YAG (YAG) (#230), yttrium-site molybdenum; r2SCAN with HSE06 band edges (remark: less sure for a partly filled d or f shell; an unsure finite-size correction; the host's gap may be too narrow); (3+/2+) thermodynamic transition level above the valence band edge: 0.90 eV; (3+/2+) thermodynamic transition level below the conduction band edge: 5.35 eV
gaseous MnMe2⁺, quintet, cation of: dimethylmanganese; ωB97X-D3(BJ); Mn–C interatomic distance (central atom to ligand): 1.972 Å; θ_C-Mn-C: 98 degrees
bare Pt(111) slab, one impact of a neutral 14.3 eV Xe atom, snapshot at maximum force on the projectile, 45° off normal, 0 K slab, initial line of flight 1.09 and 1.00 Å from two outermost-layer Pt atoms; r2SCAN+rVV10 on r2SCAN geometries (remark: not checked against measurements; one trajectory, not a mean); P.E. w.r.t. the resting slab and a non-interacting projectile: 5.82 eV
the gas-phase dissociative electron attachment e⁻ + RuO(OH) → Ru(OH) + O⁻; CCSD(T)//ωB97X-D3(BJ) (remark: not checked against measurements; some of this molecule's thresholds have a large triples correction; a ground state's spin is unsure); thermochemical threshold at 0 K: 4.15 eV
H2O2 adsorbed on Cu(111); r2SCAN+rVV10//rev-vdW-DF2 (remark: the same calculation in rev-vdW-DF2 missed its lab check on binding energies); adsorption Gibbs free energy ΔG_ads(T, p) at T = 200 °C and p = 10 Pa, harmonic approximation: 0.53 eV; adsorption Gibbs free energy ΔG_ads(T, p) at T = 300 °C and p = 10 Pa, harmonic approximation: 0.74 eV; adsorption Gibbs free energy ΔG_ads(T, p) at T = 400 °C and p = 10 Pa, harmonic approximation: 0.95 eV
SiO2/Si0.75Ge0.25(001) system with the in-plane lattice parameter fixed to that of Si, O atom (bonded to 2 Si at 1.65 to 1.66 Å with an angle of 148°; 3.7 Å from the defect's centre; 0.2 Å into the Si0.75Ge0.25 from the interface) at interstitial H (charge -1; 3.4 Å into the Si0.75Ge0.25 from the interface) in a stack; HSE06 ΔSCF (remark: atoms' shifts narrowly missed their lab check; one small model of the interface; the alloy is an ordered stand-in; includes this model's interface dipole); O 1s core-electron binding energy shift (ΔCEBE), zeroed at the interior average of the amorphous SiO2 film without the defect: -1.57 eV
amorphous Al2O3 with 7.2×10¹⁴ OH/cm², tetrakis(dimethylamido)molybdenum adsorbed on a full inhibitor layer of bis(dimethylamino)dimethylsilane (bound by SiMe2(NMe2)2 + H* → SiC4H12N* + C2H7N; 1.8 per nm²), supercell area of 1.11 nm²; r2SCAN+rVV10 (remark: not checked against measurements; one patch of a glass that a learned potential made; the slab has a lower form); energy of molecular adsorption, with negative values meaning bound: -0.61 eV
methylated a-SiO2 (SiOCH model) with 2.8 Si-CH3 and 1.4 OH per nm², reaction O-[C5H15N2Si]* + Ru(EtCp)2 → O-Ru(EtCp)* + [C5H15N2Si]EtCp (Ru(EtCp)2 = bis(ethylcyclopentadienyl)ruthenium) at a full inhibitor layer of tris(dimethylamino)(methyl)silane (bound by SiMe(NMe2)3 + H* → SiC5H15N2* + C2H7N; 0.7 per nm²), cell footprint 1.45 nm², gas pressure set to 10 Pa; transition-state theory on optB88-vdW//r2SCAN+rVV10 (remark: not checked against measurements; from a constrained structure, not a true saddle; one patch of a glass that a learned potential made; the final products' energy is unknown; the slab may have a lower form; with estimated vibrations); log₁₀ of the net reaction rate per surface site (s⁻¹) at 150 °C, side reactions ignored: -40.0; log₁₀ of the net reaction rate per surface site (s⁻¹) at 250 °C, side reactions ignored: -32.6; log₁₀ of the net reaction rate per surface site (s⁻¹) at 350 °C, side reactions ignored: -27.5
aqueous [AsO4]³⁻ ion, tetrahedral geometry, singlet state; B3LYP-D4/C-PCM with no outer waters; arsenic–oxo bond distance: 1.715 Å
wurtzite GaN alloyed with Mg and Ta at 16.7% and 8.33% of the cation sites, respectively, fully relaxed, single Ga36Mg8Ta4N48 SQS, single domain; PBEsol (remark: not checked against measurements); stress-form piezoelectric constant (e33): 1.04 C/m2; stress-form piezoelectric constant (e31): -0.41 C/m2; stress-form piezoelectric constant (e15): -0.26 C/m2; e31,f: -0.75 C/m2
gas-phase reaction Ga(NEtMe)3 + H2S → Ga(NEtMe)2(SH) + HNEtMe; transition-state theory on r2SCAN-D4//PBE0-D3(BJ) (remark: not checked against measurements; the reactants first form a complex; the barrier from the reactants' complex may be much higher); log10 k_eff (s⁻¹) per molecule at 100 Pa co-reactant pressure and 200 °C: 3.5; log10 k_eff (s⁻¹) per molecule at 100 Pa co-reactant pressure and 300 °C: 3.2; log10 k_eff (s⁻¹) per molecule at 100 Pa co-reactant pressure and 400 °C: 2.9
otherwise H-covered 4H-SiC(0001), reaction NH2* → NH* + H* (decomposition of an adsorbed fragment; the group's H moves to a surface Si atom that is two bonds from its site) at two neighbouring top atoms (Si-NH2 and bare Si), surface supercell of 0.98 nm²; ωB97M-V//r2SCAN+rVV10 (remark: not checked against measurements); reaction energy (negative = exothermic): 0.99 eV